First-principles data

Q: What does r²SCAN give for BeZn3SeTe3(010) (No. 8) (10.3 Å film)?
A: The electron affinity is 3.2 eV.

Task: estimate the r²SCAN result for a 2D slab of nickel diselenide (No. 164) (1 layer).
Answer: electron affinity 5.0 eV

Task: estimate the HSE06 result for the point defect Sn_Se⁰ (site 2 of 2) in a sheet of Sn3S2Se4 (27-atom cell) (remark: doubtful).
Answer: electron affinity 4.5 eV

Q: What does HSEsol give for BaBi2O6(010) (No. 70) (8.1 Å film)?
A: The electron affinity is 4.7 eV.

Task: estimate the HSEsol result for orthorhombic silver indium diselenide(010) (17.1 Å film).
Answer: electron affinity 4.7 eV

Task: estimate the LDA result for the (11-20) surface of ScSH (P-6m2) (5.2 Å film).
Answer: electron affinity 4.1 eV

Task: estimate the rVV10 result for a 2D slab of CaPS3 (No. 148) (2 layers).
Answer: electron affinity 4.2 eV

Q: What does LDA give for the (11-20) surface of PbSnTe2 (R3m) (8.8 Å film)?
A: The electron affinity is 4.0 eV.

Q: What does LDA give for the (100) surface of Hg3ZnSe4 (I-42m) (9.0 Å film)?
A: The electron affinity is 5.2 eV.

Task: estimate the r²SCAN+SOC result for Ga6PAs5(100) (No. 5) (6.0 Å film).
Answer: electron affinity 4.8 eV

Q: What does r²SCAN give for the (110) surface of RuAsSe (P21/c) (8.2 Å film)?
A: The electron affinity is 4.8 eV.

Task: estimate the WC result for ordered Mg0.4Cd0.6S0.2Te0.8(010) (No. 8) (9.0 Å film).
Answer: electron affinity 3.8 eV

Q: What does LDA give for SnZnO2(001) (No. 2) (4.4 Å film)?
A: The electron affinity is 3.5 eV.

Q: What does r²SCAN+D3(BJ)-ATM give for Rb2CdFCl3(100) (No. 71) (11.1 Å film)?
A: The electron affinity is 2.3 eV.

Q: What does r²SCAN give for a sheet of GeBi2Se4 (R-3m) (2 layers)?
A: The electron affinity is 4.8 eV.

Task: estimate the HSE06 result for KAuSe(010) (No. 63) (12.2 Å film).
Answer: electron affinity 2.1 eV

Task: estimate the r²SCAN result for thallium(I) chloride(001) (No. 225) (15.8 Å film).
Answer: electron affinity 2.7 eV

Q: What does PBEsol give for Cs6AlSb3(010) (No. 11) (12.9 Å film)?
A: The electron affinity is 1.8 eV.

Q: What does HSE12s give for the (010) surface of SrTaF7 (P21/m) (10.8 Å film)?
A: The electron affinity is 3.4 eV.

Q: What does LDA give for the (010) surface of CdSiN2 (Pna21) (10.0 Å film)?
A: The electron affinity is 4.4 eV.

Task: estimate the r²SCAN result for ordered AlP0.2As0.2Sb0.6(010) (No. 44) (8.4 Å film).
Answer: electron affinity 4.1 eV

Task: estimate the HSE06 result for the (010) surface of CaYCuTe3 (P21/m) (8.4 Å film).
Answer: electron affinity 3.2 eV

Task: estimate the HSEsol result for the (11-20) surface of Ti2Ru3Sb2 (R3m) (10.9 Å film).
Answer: electron affinity 4.0 eV

Task: estimate the r²SCAN result for K2Cd3SnP4(010) (No. 8) (4.3 Å film).
Answer: electron affinity 2.3 eV